Simulation summary

Crystal, Symmetry, System, Theory, Remark, Surface formation energy [J/m^2]
SnGe2, No. 51, (103) facet, DFT (r2SCAN), -, 0.79
Mg2Ta2Mo3N8, No. 63, (023) facet, DFT (r2SCAN), may be polar, 2.79
TaHg2Ga, No. 123, (212) facet, DFT (r2SCAN), -, 0.62
V2Re, P-3m1, (11-20) surface, DFT (r2SCAN), -, 3.30
Sc2Mg3Si3, No. 193, (11-22) facet, DFT (r2SCAN), perhaps lowered by a distortion, 1.03
α-dimagnesium diphosphate, -, (001) facet, DFT (r2SCAN), perhaps lowered by a distortion, 0.96
InGa3As4, I-42m, (001) surface, r2SCAN+rVV10, -, 0.99
B31 rhodium monogermanide, -, (010) facet, DFT (r2SCAN), -, 1.57
LiLa4Ni, No. 216, "(111) facet, no spin", DFT (r2SCAN), -, 0.72
Rb2LaSb4O12F, No. 148, (0001) facet, r2SCAN+rVV10, may be polar, 0.73
Ti3O, Pmma, (011) surface, DFT (r2SCAN), -, 2.24
Ni2BeAl, No. 225, "(210) facet, no spin", DFT (r2SCAN), -, 2.34
Li2NiAl, No. 216, "(110) facet, no spin", DFT (r2SCAN), -, 1.10
Cu2ThTi2O7, C2/m, (021) surface, DFT (r2SCAN), perhaps lowered by a distortion, 1.07
Ni2In2Al, No. 164, "(01-12) facet, no spin", DFT (PBEsol), -, 1.36
thorium titanate, No. 162, (10-11) facet, DFT (r2SCAN), -, 0.93
TaNi4Be, No. 160, "(12-32) facet, no spin", DFT (r2SCAN), -, 2.79
Ac2Th2O7, No. 227, (211) facet, r2SCAN+rVV10, -, 1.55
CsSc3O2N2, P21/m, (001) surface, r2SCAN+rVV10, -, 0.08
Ba2Y3Te6, C2/m, (10-1) surface, r2SCAN+rVV10, -, 0.46
NbSbO5, Cc, (111) surface, DFT (r2SCAN), may be polar, 1.25
Ba4HfTi3O12, No. 107, (211) facet, DFT (r2SCAN), -, 1.08
Sr4AcAsSe4, No. 87, (310) facet, r2SCAN+rVV10, -, 0.55
LuInZr2N2, P63/mmc, (10-12) surface, DFT (r2SCAN), -, 1.64